Calculated properties

Within r2SCAN, a sheet of Hg2ClBr3 is found to have a calculated bandgap energy of 3.30 eV.
Within PBE, ordered HgTe0.75Se0.25 in P-43m is found to have an E_f of -0.17 eV/atom.
Within PBE, SrZrPt2Ga2 in Imm2 (under an applied pressure of 0.5 GPa) is found to have a cell length a of 4.122 Å, a cell length b of 8.286 Å, a c of 7.249 Å, a ρ of 9.502 g/cm^3 and a ⟨dNN⟩ of 2.703 Å.
cubic perovskite YAlO3 in Pm-3m was studied in PBE, where its CBM effective mass equals 0.47 m₀.
ordered Sn0.5Ge0.5O in P4/nmm (+4.5% biaxial strain in (001), no Poisson relaxation) was studied in LDA, where its calculated smallest direct gap equals 1.712 eV.
B2 CsCl ((001) plane strained biaxially by -0.75%) was studied in GW (G₀W₀@LDA), where its calculated bandgap energy equals 7.86 eV. As measured, unstrained CsCl (Pm-3m) has a band gap of 8.2 eV.
Within optB88-vdW, YCd3 in Fm-3m (at 3 GPa) (remark: without LO-TO splitting) is found to have a highest phonon wavenumber at q = 0 (without LO–TO splitting) of 159 cm-1.
CaHfO2S in P4/mmm was studied in PBEsol (remark: doubtful), where its directional harmonic mean hole mass ⟨1/mh*⟩⁻¹ equals 1.570 m₀.